Crystal  Space group  Case  Functional  Remark  Result
BaGdO3  R-3c  (10-10) surface, 5.3 Å film  HSE06 hybrid DFT  -  largest local spin magnetic moment μ_spin 6.745 Bohr magnetons
TaTi₂O₆  P3̄1m  (112̄0)-oriented surface, 7.4 Å film  HSE12s  doubtful: the run may have ended in a false, metastable or unconverged electronic or spin state  largest local spin magnetic moment μ_spin 0.797 Bohr magnetons
TiV₂MoO₆  R3  -  N12  -  largest local spin magnetic moment μ_spin 1.511 Bohr magnetons
gadolinium disulfide  P2₁/c  -  PBEsol+SOC  -  largest local spin magnetic moment μ_spin 6.727 Bohr magnetons; highest atom-resolved orbital moment mL in absolute value 0.038 Bohr magnetons
Li5RuO4  C2/m  -  HSE03  -  largest local spin magnetic moment μ_spin 2.346 Bohr magnetons
manganese(II) hexafluorotitanate  Fm3̄m  (001)-oriented surface, 7.9 Å film  PBEsol+SOC  -  largest local spin magnetic moment μ_spin 4.540 Bohr magnetons; highest atom-resolved orbital moment mL in absolute value 0.000 Bohr magnetons
Cs₂CuMnI₃Cl₃  Fmm2  -  LDA+U  -  largest local spin magnetic moment μ_spin 4.430 Bohr magnetons
2H-tin(IV) sulfide  P3̄m1  vanadium atom occupying a Sn lattice site, 1 in 9  rev-vdW-DF2  -  largest local spin magnetic moment μ_spin 0.971 Bohr magnetons
monoclinic gadolinium niobate  -  -  r2SCAN+SOC  -  largest local spin magnetic moment μ_spin 6.698 Bohr magnetons; highest atom-resolved orbital moment mL in absolute value 0.007 Bohr magnetons
LaY5Ir2O14  C2/m  -  HSE06 hybrid DFT  -  largest local spin magnetic moment μ_spin 1.112 Bohr magnetons
europium(II) hydride  Pnma  (001)-oriented surface, 6.9 Å film  HSE06 hybrid DFT  -  largest local spin magnetic moment μ_spin 6.713 Bohr magnetons
Cs2MnBr6  Fm-3m  (111) surface, 12.2 Å film  DFT (PBEsol)  -  largest local spin magnetic moment μ_spin 2.954 Bohr magnetons